Fe8Zn (I4/mmm, No. 139), B_i^{×} defect, 27-atom cell by DFT (r2SCAN) -> density of states within about 0.4 eV of the Fermi energy 0.571 states/eV per atom, DOS spin polarization near EF -42.35 %, maximum atom-resolved spin moment 2.841 μB
LaY5Al4 (P4/mmm), (110) surface, 10.0 Å film by HSE12 -> WF 3.3 eV
V3Al(1 1 0) surface (Fm-3m, No. 225), 6.4 Å film by MS-PBEl -> density of states within about 0.2 eV of the Fermi energy 1.040 states/eV per atom
La2LuScO6 (P-6m2, No. 187), S_O defect (next to 3 Lu), 1 in 24 by DFT (PBEsol) -> substitutional energy 3.3 eV
MgLaCu2Si2 (C2/m, No. 12), Ag_Cu defect, 1 in 8 by SOGGA11 -> density of states within about 0.4 eV of the Fermi energy 0.369 states/eV per atom
AgCuAsO4 (I-4, No. 82), Pt_Ag defect, 1 in 4 by hybrid DFT (HSE06) -> substitutional energy 2.2 eV
Ti2CoGa(1 1 0) surface (P4/mmm, No. 123), 3.9 Å film by DFT (r2SCAN) -> density of states within about 0.2 eV of the Fermi energy 0.889 states/eV per atom
MnFe4B2P (Fmmm, No. 69), Cl_P defect, 1 in 4 by HSE12 -> net magnetic moment of the simulation cell (spin only) 53.33 μB, maximum atom-resolved spin moment 3.195 μB
Zr3Ti3SiAs2 (P31m, No. 157), P_As defect, 1 in 6 by hybrid DFT (HSE06) -> substitutional energy -0.4 eV
Ti2TaMo2 (R-3m), (0001) surface, 9.2 Å film by MACE-MPA-0 (machine-learned potential) -> surface energy 2.2 J m⁻²
Mg3Pd(11-20) surface (P6_3/mmc, No. 194), 9.2 Å film by r2SCAN+SOC -> WF 3.9 eV
Rb2WClI2Br3 (Fmm2, No. 42) by optB88-vdW (remark: doubtful: it includes the strain energy of another functional's geometry) -> excess enthalpy over a mechanical mixture of I4mm Rb2WClBr5 and I4mm Rb2WClI5 5.523 meV atom⁻¹
Y3AgAl3Ge2 (P-62m), (10-10) surface, 18.1 Å film by DFT (r2SCAN) -> density of states within about 0.2 eV of the Fermi energy 0.407 states/eV per atom
Pd8AuIn2(0 0 1) surface (C2/m, No. 12), 18.1 Å film by r2SCAN-L (remark: doubtful: it includes the strain energy of another functional's geometry) -> surface energy 1.3 J m⁻²
UAs(1 1 0) surface (Pm-3m, No. 221), 12.2 Å film by DFT-LDA -> density of states within about 0.2 eV of the Fermi energy 2.885 states/eV per atom, DOS spin polarization near EF 76.41 %, maximum atom-resolved spin moment 2.383 μB
ScZrS(1 0 0) surface (P4/nmm, No. 129), 9.0 Å film by r2SCAN+SOC -> density of states within about 0.2 eV of the Fermi energy 0.863 states/eV per atom